Simulation summary

The (10-11) surface of skutterudite Co2Ge3S3 [R-3] (ending in Ge2S2 over GeS2, from the bulk band edges) was studied in r2SCAN, where its E_vac − E_CBM equals 4.2 eV.
Within r2SCAN+rVV10 with HSE06 band edges, carbon substituting for antimony (CSb) in indium aluminum antimonide (InAlSb2) [R3m] (Wyckoff position 3a (0, 0, 0.62)) is found to have a transition level ε(0/-) measured from the VBM of 0.03 eV and a transition level ε(0/-) measured down from the CBM of 1.13 eV.
The (112) face of rhodium orthovanadate (RhVO4) [Cmcm] (2 O termination above O) was studied in r2SCAN, where its specific surface energy equals 1.3 J/m^2.
S vacancy in La3CuGeS7 [P63] (site 6c at 0.11 0.59 0.73) was studied in r2SCAN with HSE06 band edges (remark: further charges may be stable), where its transition level ε(2+/0) measured from the VBM equals 0.79 eV and its transition level ε(2+/0) measured down from the CBM equals 1.91 eV.